{"compound": "(101) surface of α-cristobalite SiO2 with 4.9 Q³ silanols/nm²", "system": "band of the antisymmetric Zr-N stretch of N bonded to two C and Zr (mixed with the rock of CH3 bonded to N; one mode per cell) at the reacting site after the step Hf-O-H* + Zr(NMe2)4 → Hf-O-Zr(NMe2)3* + HNMe2 (earlier: HfCl4 binds at O-H and loses Cl as HCl, then H2O replaces the grafted group's Cl with OH, releasing HCl (three times)), 1.6 nm² supercell", "method": "r²SCAN+rVV10", "remark": "not checked against measurements; the product may have lower forms", "I_IR per cell (E ⊥ surface) [km/mol]": 2.2}